{"compound": "Ta₂O₅", "space_group": "Pmmn", "system": "point defect Si(O) (site 1 of 3), 2.5% Si doping", "method": "r2SCAN meta-GGA", "lattice constant a [Å]": 3.821, "lattice constant b [Å]": 13.16, "lattice constant c [Å]": 3.901, "mean distance from the doped site to its 2 nearest neighbours [Å]": 2.040, "change in volume per atom [%]": 1.436}
{"compound": "Ta₁₇VN₉", "space_group": "Cm", "method": "BEEF-vdW", "density of states within about 0.4 eV of the Fermi level [states/eV per atom]": 0.400}
{"compound": "Li2WO4", "space_group": "R-3", "method": "r2SCAN meta-GGA", "calculated band gap [eV]": 5.64, "experimental value": "optical gap = 4.1 eV (direct allowed Tauc fit, UV-Vis Kubelka-Munk Tauc plot)"}
{"compound": "CaMg5Ga2", "space_group": "Immm", "system": "(100) surface, 10.1 Å film", "method": "SevenNet-0 (machine-learned potential)", "surface energy [J/m2]": 0.65}